- interstitial H near the interface of amorphous SiO2 on β-Ga2O3(-201), 1.5 Å into the amorphous SiO2 from interface 2, bonded to 1 O at charge +1, bonded to 1 Ga at charge -1: HISS (remark: one site in one model; a metastable level in HSE06; the H stays a proton, with its electrons on the stack's own atoms; the same calculation in HSE06 missed its lab check) E(+1/0) − EV(β-Ga2O3) 5.32 eV, E(0/-1) − EV(β-Ga2O3) 3.57 eV